According to r2SCAN, trigonal Ni2RhSb2Te2 in P-3m1, trigonal has a heat of formation of -0.34 eV per atom.

According to r2SCAN, rhombohedral CeBN2 in R-3c, rhombohedral has a heat of formation of -1.53 eV per atom.

According to r2SCAN+rVV10, HfNCl in R-3m has a heat of formation of -2.21 eV per atom.

At the HSE06 level, PbIn16Se7S16 in C2 shows a heat of formation of -0.61 eV per atom.

According to r2SCAN+rVV10, TiAl3-type TaGa3 has a heat of formation of -0.23 eV per atom.

According to r2SCAN+rVV10, triclinic PtGe5As2 in P-1, triclinic has a heat of formation of -0.14 eV per atom.

At the r2SCAN level, tetragonal SmBe2Si2 in I4/mmm, tetragonal shows a heat of formation of -0.36 eV per atom.

According to r2SCAN+rVV10, tetragonal Ge11Sb in P-4m2, tetragonal has a heat of formation of 0.10 eV per atom.